crystal & symmetry & system & theory & remark & result \\
\hline
1T-TiSeS & - & 1 + 1 superlattice & rev-vdW-DF2 & - & volume 20.4 Å³/atom \\
ordered Sn0.5Ge0.5C & P6_3mc & - & HSE06@PBE & - & calculated band gap 2.05 eV \\
ordered Zn0.25Cd0.25Hg0.5S & Pm & 1 + 1 superlattice & GGA-PBE & doubtful: it includes the strain energy of another functional's geometry & energy of formation -0.43 eV/atom \\
intermetallic RuIr & P4/mmm & 1 + 1 superlattice & r²SCAN & - & density of states within about 0.4 eV of the Fermi level 0.892 states/eV per atom; Drude plasma energy (mean over directions) 10.03 eV; Drude plasma energy (in the basal plane) 10.08 eV; Drude plasma energy (along c) 9.950 eV; resistivity times mean free path, ρλ (mean over directions) 3.963 10⁻¹⁶ Ω m²; resistivity times mean free path, ρλ (in the basal plane) 3.911 10⁻¹⁶ Ω m² \\
hexagonal close-packed osmium & - & - & GGA-PBE & - & density of states within about 0.4 eV of the Fermi level 0.596 states/eV per atom; Drude plasma energy (mean over directions) 8.577 eV; Drude plasma energy (in the basal plane) 8.081 eV; Drude plasma energy (along c) 9.492 eV; resistivity times mean free path, ρλ (mean over directions) 5.497 10⁻¹⁶ Ω m²; resistivity times mean free path, ρλ (in the basal plane) 6.373 10⁻¹⁶ Ω m² \\
cadmium fluoride & - & 2D sheet, two layers, parallel, F over F & PBE+D3(BJ) & - & ionization energy 8.85 eV \\
ordered Sr0.5Ba0.5Hf0.5Zr0.5O3 & P4/mmm & 2 + 2 superlattice & SCAN & - & calculated band gap 3.88 eV \\
ordered In0.5Ga0.5S0.5Se0.5 & - & 2D sheet, two layers, parallel, Se over a hollow & r²SCAN & doubtful & electron affinity 4.80 eV \\